Computed values

Task: estimate the r²SCAN+SOC result for the (1 0 0) facet of BiInAg (space group Immm) (6.2 Å thick) (remark: doubtful).
Answer: mean density of states in a window of roughly ±0.2 eV centred on EF 0.384 states/eV per atom

Q: What does HSE12s give for the (11-20) facet of CuPd2Mg6 (space group P-3m1) (9.1 Å thick) (remark: doubtful)?
A: The mean density of states in a window of roughly ±0.2 eV centred on EF is 0.339 states/eV per atom.